Compound & Method & Remark & Result \\
\hline
interface between RuAl(110) and Al$_2$O$_3$(0001) (corundum structure) & r2SCAN+rVV10 & this method failed a lab check: a work of adhesion's change between two substrates & work of separation 1.38 J m-2; metal–substrate work of adhesion W$_a$ (not exceeding 2σ_metal) 1.38 J m-2; θ$_c$ 119 degrees \\
P63/mmc Ti2AlN(0001) on P63/mmc AlTi4N3(0001) & r2SCAN+rVV10 & - & work of separation 5.43 J m-2; minimum interfacial distance 2.96 Å; contact potential difference (CPD) -0.00799 eV \\
Pm-3m NbRh3(110) on P63/mmc BN(0001) & r2SCAN+rVV10 & this method failed a lab check: work of separation & work of separation 0.813 J m-2 \\
Sr$_4$P$_2$O(001) on top of AlF$_3$(01$\bar{1}$2) & r2SCAN+rVV10 & - & work of separation 0.643 J m-2; minimum interfacial distance 2.36 Å; dipole-induced potential shift at the interface -0.810 eV \\
BaAu$_2$P$_4$(111) on top of CuInSe$_2$(103) & r2SCAN+rVV10 & - & work of separation 1.11 J m-2; minimum interfacial distance 2.23 Å; dipole-induced potential shift at the interface -0.998 eV \\
GaP(110) on top of CaGeN$_2$(110), lattice match 2 & r2SCAN+rVV10 & - & work of separation 1.19 J m-2; minimum interfacial distance 1.90 Å; dipole-induced potential shift at the interface 1.52 eV \\
Mo$_2$C(101) on top of Pd(111), lattice match 3 & r2SCAN+rVV10 & - & work of separation 4.31 J m-2; minimum interfacial distance 2.12 Å; contact potential difference (CPD) -1.31 eV \\
Tl(0001) on ZrO2(101) (tetragonal zirconia structure) & r2SCAN+rVV10 & this method failed a lab check: a work of adhesion's change between two substrates & work of separation 0.470 J m-2; metal–substrate work of adhesion W$_a$ (not exceeding 2σ_metal) 0.473 J m-2; θ$_c$ 89.5 degrees \\
Pt(100) on top of CuAl(10$\bar{1}$), lattice match 4 & r2SCAN+rVV10 & - & work of separation 5.13 J m-2; minimum interfacial distance 2.45 Å; contact potential difference (CPD) 1.39 eV \\
Au$_2$Se$_3$O$_{10}$ (2L) & r2SCAN+rVV10 & - & work of separation 0.389 J m-2; shear stiffness 33.0 GPa/nm; vertical separation Δz from the lower layer's top atom to the upper layer's bottom atom 0.291 Å \\
Pd$_3$B(010) on top of Bi$_2$Te$_2$Se(0001) & r2SCAN+rVV10 & this method failed a lab check: work of separation & work of separation 1.36 J m-2 \\
P42/ncm AuBr(001) on P63/m Si3N4(10-10) & r2SCAN+rVV10 & - & work of separation 0.375 J m-2; minimum interfacial distance 2.23 Å; dipole-induced potential shift at the interface -1.00 eV \\
P-62m SrAs(10-10) on P21/c As2Se3(010) & r2SCAN+rVV10 & - & work of separation 0.923 J m-2; minimum interfacial distance 2.40 Å; dipole-induced potential shift at the interface -1.73 eV \\
Immm Ti3B4(001) on Fm-3m Rh(110) & r2SCAN+rVV10 & - & work of separation 5.19 J m-2; minimum interfacial distance 2.19 Å; contact potential difference (CPD) -0.836 eV \\
SrRuO$_3$(101) on top of TbN(100) & r2SCAN+rVV10 & this method failed a lab check: work of separation & work of separation 2.44 J m-2 \\
Pt(111) on top of ScNi$_2$(111) & r2SCAN+rVV10 & - & work of separation 5.41 J m-2; minimum interfacial distance 2.58 Å; contact potential difference (CPD) 2.06 eV \\